Simulation summary

Crystal, Symmetry, Case, Method, Result
Co₅CuAl₄, #123, at 10 gigapascals, r²SCAN, D(E) averaged from about 0.2 eV below to about 0.2 eV above E_F 0.518 states/eV per atom; spin polarisation near the Fermi level -53.03 %; largest local spin magnetic moment μ_spin 0.870 μ_B
Ti₃Ta₂NbGe₄, #38, -2% equibiaxial strain in (001), SOGGA, D(E) averaged from about 0.2 eV below to about 0.2 eV above E_F 0.334 states/eV per atom
Ni₂AuIn₂, #156, -, DFT-LDA, D(E) averaged from about 0.2 eV below to about 0.2 eV above E_F 0.513 states/eV per atom
SrNbO₃, #221, using the SrRuO₃ cell parameters, rSCAN, D(E) averaged from about 0.2 eV below to about 0.2 eV above E_F 0.221 states/eV per atom
oP10-iron tetraboride, -, uniaxial [010] strain of +1%, r²SCAN, D(E) averaged from about 0.2 eV below to about 0.2 eV above E_F 0.342 states/eV per atom; elastic strain energy 1.511 meV per atom; stress along the uniaxial loading direction (positive for tension) 7.122 GPa
BaAuZn₂Ge, #107, -, GGA-PBEsol, D(E) averaged from about 0.2 eV below to about 0.2 eV above E_F 0.357 states/eV per atom; modulus of rigidity (Hill average) 31.63 GPa; E_VRH 82.29 GPa; elastic constant C11 117.7 GPa; elastic constant C12 29.05 GPa; elastic constant C13 56.21 GPa
NbSnS2Se2, P-3m1, -, optB86b-vdW, D(E) averaged from about 0.2 eV below to about 0.2 eV above E_F 0.406 states/eV per atom
BaZn₂Bi₂, #164, -, r²SCAN, D(E) averaged from about 0.2 eV below to about 0.2 eV above E_F 0.064 states/eV per atom